DFT results

* atomic Ni adsorbed on Si-terminated NiSi2(111) precovered with 5.2 CH3 per nm², 1.15 nm² cell: rev-vdW-DF2 net Bader charge on the adsorbate -0.31 e, work function change on adsorption -0.04 eV, highest harmonic wavenumber of the adsorbate 216 cm-1
* CH₃CH₂CH₂C(ads) on Ni₂Al₃(10-11) with Al termination: rev-vdW-DF2 net Bader charge on the adsorbate -2.27 e, work function change on adsorption (one adsorbate per 1.21 nm²) -0.19 eV, highest harmonic wavenumber of the adsorbate 3010 cm-1
* CH₃OH adsorbed on Rh(211) with a precoverage of 2.8 CH₂CHCH₂ nm⁻², surface cell area 1.07 nm²: rev-vdW-DF2 net Bader charge on the adsorbate 0.01 e, work function change on adsorption -0.19 eV, highest harmonic wavenumber of the adsorbate 3292 cm-1
* SiH2Cl2 adsorbed on bare 4H-SiC(11-20), coverage 0.93 per nm², intact: r2SCAN+rVV10 (remark: at best metastable, as a reacted form is lower in r2SCAN+rVV10) net Bader charge on the adsorbate -0.03 e, vacuum level shift on adsorption -0.43 eV
* SiH3SiH2SiH2 adsorbed on Si-terminated tetragonal MoSi2(112) precovered with 14.5 F per nm², 1.24 nm² cell: rev-vdW-DF2 (remark: the surface itself rearranges; the layer rearranges into a higher form than its reference, and a lower one may exist; the layer has a lower arrangement that the search missed; may include a further rebuilding of the surface) net Bader charge on the adsorbate 0.33 e, work function change on adsorption -0.74 eV, highest harmonic wavenumber of the adsorbate 2216 cm-1
* Sc(acac)3 adsorbed on Al/Sc-terminated Al3Sc(111) precovered with 6.9 H per nm², 2.03 nm² cell, acac: acetylacetonate: rev-vdW-DF2 (remark: the search may have missed a lower arrangement of the layer) net Bader charge on the adsorbate -3.12 e, work function change on adsorption -1.03 eV, highest harmonic wavenumber of the adsorbate 3117 cm-1
* CoCp(CO)2 adsorbed on α-cristobalite SiO2(101) with 4.9 F per nm², coverage 0.61 per nm², intact: r2SCAN+rVV10 net Bader charge on the adsorbate 0.02 e, vacuum level shift on adsorption -0.52 eV
* Cl2 adsorbed on a free monolayer of WSe2, coverage 0.66 per nm², intact: r2SCAN+rVV10 net Bader charge on the adsorbate -0.14 e, vacuum level shift on adsorption 0.35 eV